When tetragonal Au3Cu2 (I4/mmm, No. 139) is calculated with DFT-r2SCAN, the mean atoms-in-molecules (AIM) basin volume for Cu is 10.9 Å³ and the mean atoms-in-molecules (AIM) basin volume for Au is 18.0 Å³. When Ti3MnRh2Al3 (P-62m) is calculated with DFT-r2SCAN, the average Bader charge of Ti is 1.19 e, the average Bader charge of Mn is -1.97 e, the average Bader charge of Rh is -2.37 e and the average Bader charge of Al is 1.04 e.